Simulation summary

TiSi3C4 (space group Amm2)
functional: GGA-PBEsol
remark: doubtful
hole mass (harmonic mean over directions): 1.317 m_e

LiHfPtGa (space group F4̄3m, no. 216)
functional: rSCAN
hole mass (harmonic mean over directions): 0.569 m_e
median energy of the optical transitions: 3.550 eV

Nb₉AsO₂₅ (space group P4/n, no. 85)
functional: GGA-PBEsol
hole mass (harmonic mean over directions): 3.867 m_e

C₆H₂₂Br₄N₂Sn (space group P1̄, no. 2), at a pressure of 2 GPa
functional: rVV10
hole mass (harmonic mean over directions): 1.916 m_e

H3PSe4 (space group Cm)
functional: HSE06+D3
remark: doubtful
hole mass (harmonic mean over directions): 1.391 m_e

ordered TaNiAl₀.₅In₀.₅ (space group P4̄m2, no. 115)
functional: HISS
remark: doubtful
hole mass (harmonic mean over directions): 0.131 m_e

MgGaSbS (space group R3m, no. 160)
functional: r²SCAN
hole mass (harmonic mean over directions): 0.167 m_e

CsMg₂Cd₂As₃ (space group P4̄m2, no. 115)
functional: GGA-PBEsol
hole mass (harmonic mean over directions): 0.242 m_e
shear modulus (Hill average): 18.64 GPa
Young's modulus (Hill average): 46.30 GPa
elastic constant C11: 77.60 GPa
elastic constant C12: 14.26 GPa

MnGeF₆ (space group P1̄, no. 2)
functional: HSE06
remark: doubtful
hole mass (harmonic mean over directions): 2.785 m_e

BiSbSe₃ (space group P2₁/m, no. 11)
functional: AM05
remark: doubtful
hole mass (harmonic mean over directions): 1.163 m_e

GaS (space group R-3m), -1.2% uniaxial strain along [11-20]
functional: r²SCAN+D3(BJ)
hole mass (harmonic mean over directions): 0.462 m_e
energy relative to the unstrained cell: 1.165 meV/atom
uniaxial stress, positive in tension: -1.369 GPa

ordered MgTiIrIn₀.₅Al₀.₅ (space group P4̄m2, no. 115), biaxially strained by -0.5% in the (001) plane
functional: LAK
hole mass (harmonic mean over directions): 0.654 m_e
median energy of the optical transitions: 2.839 eV